First-principles data

w-GaN:B with B at 16.7% of cation sites, fully relaxed, one Ga₄₀B₈N₄₈ SQS, uniform switching through the layered hexagonal (P6_3/mmc) structure | r²SCAN+rVV10 | Ps = ΔP/2 along the c axis 142.1 μC cm⁻² | average anion displacement during polarization switching, measured against the cations 1.232 angstrom | average dynamical charge per anion along the switching path -2.96 e
InGaZnO₄ in a low-density amorphous state at 4.75 g/cm³, In atom (neighbours O at 2.09, 2.09, 2.14, 2.16 and 2.52 Å; nearest metal Ga at 3.12 Å; 2.36 Å from the defect) at an O vacancy holding one H (charge 0; as H on metal; the missing O was bonded to 2 In and 1 Ga; nearest metals Ga at 1.8 Å, In at 2.2 Å, In at 2.4 Å, Ga at 3.3 Å and Zn at 3.3 Å) | LAK on r²SCAN geometries (remark: not checked against measurements; a learned potential made the glass; it may ionize in a larger cell; the isotropic part lacks core polarization; this form is never the stable one in HSE06) | ¹¹⁵In isotropic hyperfine coupling constant 690 MHz | ¹¹⁵In hyperfine coupling tensor principal component (smallest in magnitude) 677 MHz | principal ¹¹⁵In hyperfine coupling constant of intermediate magnitude 679 MHz | principal value of A(¹¹⁵In) with the largest magnitude 713 MHz
HfN (Fm-3m), randomly placed Ti atoms on Hf sites, 12.0 per 100 lattice sites, or 24% of the Hf sites, atoms at rest, averaged over directions | r²SCAN + Kubo-Greenwood on PBEsol geometries (remark: not checked against measurements; the extrapolation to zero broadening is over 20% unsure) | residual electrical resistivity 9.7 μΩ cm | ρ_res/c (c = defect concentration) 0.81 μΩ cm per % of sites
gas-phase reaction Rh2Cl2(CO)4 → 2 RhCl(CO)2 | RPBE//PBE0-D3(BJ) (remark: not checked against measurements) | enthalpy change of dissociation at 298 K 161.2 kJ/mol
gas-phase reaction SiMe3(NMe2) + NH3 → SiMe3(NH2) + HNMe2 | ωB97M-V//PBE0-D3(BJ) (remark: not checked against measurements; the barrier from the reactants' complex may be much higher) | Δ‡H (one step, 298 K, from separated reactants) 133.1 kJ/mol | single-step activation free energy from separated reactants at 298 K and 1 bar 184 kJ/mol | single-step activation free energy from separated reactants at 500 K and 1 bar 218 kJ/mol | single-step activation free energy from separated reactants at 700 K and 1 bar 251 kJ/mol
NH₂/NH-terminated β-Si₃N₄(0001) (6.0 NH₂ nm⁻², 6.0 NH nm⁻²), band of the scissor of NH2 bonded to Si (4 modes per cell) at the reacting site before the step N-H* + Hf(MeCp)2Me(OMe) → N-Hf(MeCp)2(OMe)* + CH4, 1.5 nm² surface cell | r²SCAN+rVV10 (remark: not checked against measurements) | per-cell infrared absorption intensity for light polarized normal to the surface 120 km/mol
an isolated pair of neutral Ru and Hg atoms, lowest electronic state found | scalar-relativistic r²SCAN | HOMO eigenvalue at an interatomic distance of 0.9 Å -5.02 eV | HOMO eigenvalue at an interatomic distance of 1 Å -4.84 eV | HOMO eigenvalue at an interatomic distance of 1.1 Å -4.64 eV | HOMO eigenvalue at an interatomic distance of 1.2 Å -4.50 eV | HOMO eigenvalue at an interatomic distance of 1.3 Å -4.31 eV | HOMO eigenvalue at an interatomic distance of 1.4 Å -4.19 eV
tantalum nitride (P6̄m2), WC prototype, tensile loading in the [21̄1̄0] direction at a fixed negative pressure of magnitude 2 GPa, other stresses relaxed, stress and strain referenced to the hydrostatic state | r2SCAN meta-GGA | lowest vibrational frequency of a small supercell strained 20% in tension (rigid translations removed, imaginary shown as negative) 1.62 THz
CHCC adsorbed on the Si-terminated CoSi₂(111) surface precovered with 16.1 Si atoms/nm², supercell area of 1.12 nm² | rev-vdW-DF2 | smallest bond length between C of the adsorbate and Si of the surface 1.90 angstrom | longest C-C bond length in the adsorbate 1.32 angstrom | adsorbate C–H bond length 1.09 angstrom
loss of O⁻ from ReO₂Cl₂ on gas-phase electron attachment to leave neutral ReOCl₂ | B2GP-PLYP-D3(BJ)//ωB97X-D3(BJ) (remark: not checked against measurements) | 0 K thermochemical limit for the reaction 4.48 eV
aqueous Si–N hydrolysis of the Si(OH)₃-NH₂ cluster model of SiN_x with water as the attacking species, associative pathway in pure water, 6 extra explicit H2O | PBE0-D3(BJ)/SMD//B3LYP-D4 (remark: this method missed its lab check; ωB97M-V's Si-N barriers are far below those from measured etch rates) | Gibbs energy of activation at 25 °C taken as the largest increase from the reactants or any preceding minimum 39.5 kJ/mol | decadic logarithm of the Eyring–Polanyi rate per bond in s⁻¹ at 25 °C in neat water 5.9
gaseous Ru(acac), name: (acetylacetonato)ruthenium | ωB97X-D3(BJ) (remark: a ground state's spin is unsure) | zero point energy (ZPE) 3.092 eV
Pt6 cluster adsorbed on clean alpha-Al₂O₃(0001), lowest-energy structure found, unreacted with the surface | DFT (PBEsol) (remark: the same calculation in r2SCAN+rVV10 missed its lab check) | energy gain per atom on clustering of isolated adatoms (positive if clustering is favorable) 2.06 eV | E_detach (one atom to an isolated adatom) 2.91 eV | E_form per atom (vs. bulk metal) 1.82 eV | energy required to break up into separate 4- and 2-atom clusters on the surface 3.00 eV | energy required to break up into separate 3- and 3-atom clusters on the surface 3.18 eV
clean (0001) facet of Ru, full inhibitor layer of 1-octanethiol (bound by OctSH → C8H17S* + ½ H2), 1.57 nm² supercell, coverage of 5.7 molecules/nm² | r²SCAN+rVV10 | mean d_S-Ru at the adsorbate-surface interface 2.38 angstrom | average Bader charge on each molecule's largest adsorbed fragment -0.35 e | μ_cell(inhibited) − μ_cell(uninhibited), positive for the positive end outward 2.07 e Å
Co_W–V_Se complex in free-standing monolayer 2H-WSe₂ | HSE06 hybrid DFT (remark: such sites, shapes and spins missed their lab check) | distance from Co to the nearest Se atom, charge state q = +1 2.34 angstrom | Bader charge of the Co atom in charge state +1 0.42 e | total spin moment, charge state 0 1 μB | distance from Co to the nearest Se atom, charge state q = 0 2.34 angstrom | Bader charge of the Co atom in charge state 0 0.43 e | total spin moment, charge state -1 0.0 μB
the transition state of the gas-phase ligand exchange Pt(acac)2 + Si2H6 → PtH(acac) + CH3C(O)CHC(CH3)OSiH2SiH3, singlet path, step 1 of 2; acac: acetylacetonate | ωB97X-D3(BJ) | platinum–oxygen distance for the bond that the reaction cleaves 1.98 angstrom | MBO of the Pt–O bond that breaks in the reaction 0.88 | silicon–hydrogen distance for the bond that the reaction cleaves 1.54 angstrom | MBO of the Si–H bond that breaks in the reaction 0.79 | r_Pt–H (bond formed during the reaction) 1.94 angstrom | MBO of the Pt–H bond that forms in the reaction 0.18